## BaZn2As2 (space group Pnma), (010) slab, slab thickness = 4.2 Å
LDA results
average distance from each atom to its closest neighbor: 2.539 angstrom
distance between the top and bottom atomic planes of the slab: 2.612 angstrom
min. internuclear distance: 2.385 angstrom